Calculated properties

When ZrSe (space group I41md) is calculated with r²SCAN, the volume is 20.1 Å³ per atom. We ran BLYP on a (100)-oriented AgAuCuSn surface (space group P21/m) (10.2 Å thick) and found that its work function is 4.05 eV. When As at the Ti position (As_Ti) in L12 TiRh3 (1 out of 8) is calculated with r²SCAN+SOC, the density of states within about 0.4 eV of the Fermi level is 0.791 states/eV per atom. When a (10-10)-oriented La3Pt2NiSn3 surface (space group P-62m) (13.1 Å thick) is calculated with PET-OMat-S (machine-learned potential), the surface energy is 0.89 J/m². When vanadium at the Si position in chalcopyrite CdSiSb2 (1 out of 8) is calculated with r²SCAN (remark: doubtful: the moment doesn't fit the electron count, so bands are partly filled on this k-mesh), the net spin moment of the cell is 1.25 μB and the largest spin moment on one atom is 1.889 μB. When a (11-20)-oriented KAuCl2 surface (space group P63/mmc) (9.9 Å thick) is calculated with MS1, the calculated smallest direct gap is 3.912 eV. We ran GGA-PBEsol on a (010)-oriented R-niobium pentoxide surface (7.6 Å thick) and found that its electron affinity is 4.10 eV. As measured, Nb2O5 (phase not stated) has an electron affinity of 4.33 eV. We ran r²SCAN on Cu at the Ni position (Cu_Ni) (site 1 of 3) in Mg3Ni5O8 (space group R-3m) (1 out of 10) (remark: not the ground state) and found that its net spin moment of the cell is 17 μB and its largest spin moment on one atom is 1.674 μB. When Cs at the K position (Cs_K) (next to 6 Bi and 8 K) in K5AuBi2 (space group R-3m) (1 out of 20) is calculated with LDA (remark: doubtful: it includes the strain energy of another functional's geometry), the substitution energy is -0.04 eV. When a 2D form of Sn2ZnO3 (space group Pmmn) (2-layer stack) is calculated with r²SCAN+D3(BJ), the cleavage energy is 0.38 J/m². We ran HSE on a (11-20)-oriented Ru2RhCoAl4 surface (space group R3m) (4.2 Å thick) (remark: doubtful: it includes the strain energy of another functional's geometry) and found that its surface energy is 2.33 J/m². When a (001)-oriented K2TlBr3 surface (space group Immm) (7.0 Å thick) is calculated with MACE-MPA-0 (machine-learned potential), the surface energy is 0.25 J/m².